{"compound": "Ti2InN", "space_group": "P63/mmc", "system": "Cd substituting for In, 1 in 8", "method": "r²SCAN", "DOS near EF (about ±0.4 eV) [states/eV per atom]": 0.506}
{"compound": "YPt2Cu", "space_group": "P4/mmm", "system": "neutral Y-on-Cu antisite, 32-atom cell, from the pure elements", "method": "r²SCAN", "formation enthalpy [eV]": 0.13}
{"compound": "monoclinic In₅NP₄", "space_group": "Cm, monoclinic", "method": "GGA-PBEsol", "computed ε(lowest unoccupied) − ε(highest occupied) [eV]": 0.000}
{"compound": "Ni5Al2Ge", "space_group": "C2/m", "system": "Ga substituting for Ge, 1 in 4", "method": "HSE", "DOS near EF (about ±0.4 eV) [states/eV per atom]": 0.344}
{"compound": "Mg4Ag3Sn", "space_group": "R-3m", "system": "(11-20) surface, 7.1 Å film", "method": "GGA-PBEsol", "specific surface energy [J m⁻²]": 0.75}
{"compound": "rhombohedral CuGePSe", "space_group": "R3m, rhombohedral", "system": "Se_Cu×, periodic cell with 28 atoms", "method": "N12", "DOS near EF (about ±0.4 eV) [states/eV per atom]": 0.319}
{"compound": "delafossite CuInO2", "space_group": "R-3m", "system": "Ru substituting for Cu, 1 in 7", "method": "SOGGA", "ΔE_sub [eV]": 2.84}
{"compound": "hexagonal HfTaB₄", "space_group": "P6/mmm, hexagonal", "system": "(11-20)-oriented surface, 4.7 Å thick film", "method": "GGA-PBEsol", "DOS near EF (about ±0.2 eV) [states/eV per atom]": 0.427}